Computed values

defect chalcopyrite ZnGa2S4 [I-4] | HSE06 | calculated band gap: 3.55 eV